Compound	System	Method	Remark	Result
In-Ga-O in the amorphous phase (In:Ga at. ratio 1:5)	O atom (bonded to 1 In and 2 Ga; 3.94 Å from the defect) at an O vacancy (charge +2; the missing O was bonded to 1 In and 3 Ga; nearest metals In at 2.0 Å, Ga at 2.2 Å, Ga at 2.4 Å, Ga at 2.8 Å and Ga at 3.3 Å)	LAK on r2SCAN geometries	such values missed their lab check; a learned potential made the glass; includes a lasting rearrangement of the glass	quadrupole coupling C_Q of ¹⁷O 4.73 MHz
CH3CHC/HfSi(210) adsorption system (Si-terminated surface, crystal axes chosen so that b < c < a)	-	RPBE//rev-vdW-DF2	the same calculation in rev-vdW-DF2 missed its lab check	formation energy (against CH4(g) and H2(g)) 3.48 eV